In3GaBi4 (P-4m2) / HSE06 / computed bandgap energy 0.0 eV
I1 K1 O6 Sr2 (R-3, No. 148), +0.75% biaxial strain in the (11-20) plane / LDA (remark: doubtful: the cells may differ in a second way, such as a distortion that only some of them made, so their differences needn't come from the stated change) / computed bandgap energy 2.0 eV
Mo1 Nb3 S8 (R3m, No. 160), +3% biaxial strain in the (0001) plane / r2SCAN+D3(BJ) / computed bandgap energy 0.0 eV
Al2 Ba2 Ge1 Si1 Zn4 (Amm2, No. 38), -2.25% uniaxial strain along [001], other dimensions held / HSE06 / computed bandgap energy 0.0 eV
CsInBr2 (R-3m), +2.25% biaxial strain in the (0001) plane, other dimensions held / B1WC / computed bandgap energy 3.4 eV
Al1 Pd1 Zr1 (P63/mmc, No. 194) / WC / computed bandgap energy 0.0 eV
Al3 Ga1 O12 Sc4 (P-1, No. 2) / optB88-vdW / computed bandgap energy 4.7 eV
Al3 In1 P4 (P-4m2, No. 115) / r²SCAN / computed bandgap energy 1.9 eV